Simulation summary

formula & case & method & remark & result \\
\hline
a-InGaO (In:Ga = 2:1) & In atom (bonded to 5 O; 3.69 Å from the defect) at interstitial H (charge -1; as H on metal; nearest metals In at 1.8 Å, In at 1.8 Å, Ga at 3.0 Å, Ga at 3.1 Å and In at 3.3 Å) & HSE06 on r²SCAN geometries & such values missed their lab check, which had only other elements; a learned potential made the glass; usually not the lowest form at this charge & ¹¹⁵In nuclear quadrupole coupling constant (C_Q) 183 MHz \\
amorphous In2O3 (a-In2O3) & In atom (neighbours O at 2.15, 2.18, 2.24 and 2.25 Å; H at 1.74 Å; nearest metal In at 3.18 Å; 1.74 Å from the defect) at two interstitial H from a split H2 (charge 0; as one H on metal and a hydroxyl; the metals nearest to either H are In at 1.7 Å, In at 2.7 Å, In at 2.8 Å, In at 2.9 Å and In at 3.2 Å) & r2SCAN & such values missed their lab check, which had only other elements; a learned potential made the glass; includes a lasting rearrangement of the glass & ¹¹⁵In nuclear quadrupole coupling constant (C_Q) -388 MHz; quadrupole asymmetry parameter η 0.58 \\
a-InZnO (In:Zn = 5:1) & In atom (bonded to 6 O at 2.10 to 2.29 Å) (the lower in coupling of 2 such), pristine, quenched model 6 & HSE06 on r²SCAN geometries & such values missed their lab check, which had only other elements; a learned potential made the glass & ¹¹⁵In nuclear quadrupole coupling constant (C_Q) -151 MHz \\
a-InZnO (In:Zn = 2:1) & In atom (bonded to 5 O at 2.02 to 2.64 Å), pristine, quenched model 3 & r2SCAN & such values missed their lab check, which had only other elements; a learned potential made the glass & ¹¹⁵In nuclear quadrupole coupling constant (C_Q) 392 MHz; quadrupole asymmetry parameter η 0.30 \\
amorphous indium gallium zinc oxide with an atomic ratio of In:Ga:Zn = 3:2:1 & In atom (bonded to 6 O and 1 H; to 6 O without the defect; 2.43 Å from the defect) at an O vacancy holding two H (charge 0; as two H on metals; the missing O was bonded to 2 In and 1 Ga; nearest metals Ga at 2.0 Å, In at 2.0 Å, In at 2.2 Å, Ga at 3.2 Å and Ga at 3.4 Å) & HSE06 on r²SCAN geometries & such values missed their lab check, which had only other elements; a learned potential made the glass & ¹¹⁵In nuclear quadrupole coupling constant (C_Q) -289 MHz \\
amorphous In-Ga oxide (In:Ga = 3:1) & In atom (bonded to 6 O; 3.60 Å from the defect) at interstitial H (charge +1; as a hydroxyl; nearest metals In at 2.6 Å, In at 2.6 Å, In at 2.6 Å, In at 2.8 Å and In at 3.2 Å) & LAK on r²SCAN geometries & such values missed their lab check, which had only other elements; a learned potential made the glass; includes a lasting rearrangement of the glass & ¹¹⁵In nuclear quadrupole coupling constant (C_Q) 237 MHz \\
amorphous indium gallium zinc oxide with an atomic ratio of In:Ga:Zn = 1:1:4 & In atom (bonded to 6 O; 2.48 Å from the defect) at interstitial H (charge +1; as a hydroxyl; nearest metals Zn at 2.4 Å, In at 2.5 Å, Zn at 2.5 Å, In at 2.6 Å and Zn at 2.7 Å) & r2SCAN & such values missed their lab check, which had only other elements; a learned potential made the glass; includes a lasting rearrangement of the glass & ¹¹⁵In nuclear quadrupole coupling constant (C_Q) 251 MHz; quadrupole asymmetry parameter η 0.84 \\
amorphous In-Ga-Zn oxide (In:Ga:Zn = 2:3:1) & In atom (neighbours O at 2.03, 2.08, 2.09 and 2.20 Å; nearest metal Zn at 3.10 Å; 2.44 Å from the defect) at an O vacancy (charge +2; the missing O was bonded to 1 In, 1 Ga and 1 Zn; nearest metals Zn at 2.3 Å, In at 2.4 Å, Ga at 2.6 Å, In at 3.0 Å and In at 3.2 Å) & r2SCAN & such values missed their lab check, which had only other elements; a learned potential made the glass; includes a lasting rearrangement of the glass & ¹¹⁵In nuclear quadrupole coupling constant (C_Q) 666 MHz; quadrupole asymmetry parameter η 0.28 \\
a-InGaO (In:Ga = 1:2) & In atom (bonded to 5 O; 3.20 Å from the defect) at interstitial H (charge +1; as a hydroxyl; nearest metals Ga at 2.4 Å, In at 2.6 Å, Ga at 3.1 Å, Ga at 3.2 Å and In at 3.2 Å) & r2SCAN & such values missed their lab check, which had only other elements; a learned potential made the glass; includes a lasting rearrangement of the glass & ¹¹⁵In nuclear quadrupole coupling constant (C_Q) 165 MHz; quadrupole asymmetry parameter η 0.73 \\
amorphous In-Zn oxide (In:Zn = 1:2) & In atom (bonded to 6 O at 2.14 to 2.24 Å), defect-free, quenched sample 5 & HSE06 on r²SCAN geometries & such values missed their lab check, which had only other elements; a learned potential made the glass & ¹¹⁵In nuclear quadrupole coupling constant (C_Q) -145 MHz \\
a-InZnO (In:Zn = 1:3) & In atom (bonded to 5 O at 2.09 to 2.25 Å), pristine, quenched model 7 & HSE06 on r²SCAN geometries & such values missed their lab check, which had only other elements; a learned potential made the glass & ¹¹⁵In nuclear quadrupole coupling constant (C_Q) 297 MHz \\
amorphous indium gallium zinc oxide with an atomic ratio of In:Ga:Zn = 1:3:6 & In atom (bonded to 6 O; 3.59 Å from the defect) at interstitial H (charge -1; as H on metal; nearest metals Zn at 1.7 Å, Zn at 1.8 Å, Zn at 1.9 Å, Zn at 2.4 Å and Ga at 3.1 Å) & r2SCAN & such values missed their lab check, which had only other elements; a learned potential made the glass; usually not the lowest form at this charge; includes a lasting rearrangement of the glass & ¹¹⁵In nuclear quadrupole coupling constant (C_Q) -201 MHz; quadrupole asymmetry parameter η 0.75 \\
amorphous indium gallium zinc oxide with an atomic ratio of In:Ga:Zn = 3:1:1 & In atom (bonded to 5 O; 3.60 Å from the defect) at an O vacancy holding two H (charge +2; as one H on metal and a hydroxyl; the missing O was bonded to 1 In and 2 Ga; nearest metals Ga at 1.9 Å, Ga at 2.2 Å, In at 2.8 Å, In at 3.4 Å and In at 3.5 Å) & r2SCAN & such values missed their lab check, which had only other elements; a learned potential made the glass & ¹¹⁵In nuclear quadrupole coupling constant (C_Q) 59 MHz; quadrupole asymmetry parameter η 0.81 \\
a-InGaO (In:Ga = 1:5) & In atom (bonded to 5 O; 3.68 Å from the defect) at an O vacancy holding one H (charge -1; as H on metal; the missing O was bonded to 3 Ga; nearest metals Ga at 1.8 Å, Ga at 1.8 Å, Ga at 2.0 Å, Ga at 3.3 Å and Ga at 3.6 Å) & r2SCAN & such values missed their lab check, which had only other elements; a learned potential made the glass; metals trap two of the electrons, and in HSE06 such forms are almost never as stable as charge +1 & ¹¹⁵In nuclear quadrupole coupling constant (C_Q) -275 MHz; quadrupole asymmetry parameter η 0.51 \\
a-InGaO (In:Ga = 1:1) & In atom (bonded to 6 O at 2.10 to 2.24 Å), pristine, quenched model 8 & r2SCAN & such values missed their lab check, which had only other elements; a learned potential made the glass & ¹¹⁵In nuclear quadrupole coupling constant (C_Q) -103 MHz; quadrupole asymmetry parameter η 0.08 \\
InGaZnO4 quenched into the amorphous state at 3 K ps⁻¹ & In atom (bonded to 6 O; 3.65 Å from the defect) at an O vacancy with one H 2.3 Å away (charge -1; as H on metal; the missing O was bonded to 2 In and 1 Ga; the metals nearest to the vacant site are Ga at 1.4 Å, In at 1.8 Å, In at 2.2 Å, Ga at 3.3 Å and Zn at 3.5 Å) & LAK on r²SCAN geometries & such values missed their lab check, which had only other elements; a learned potential made the glass; metals trap two of the electrons, and in HSE06 such forms are almost never as stable as charge +1 & ¹¹⁵In nuclear quadrupole coupling constant (C_Q) 225 MHz \\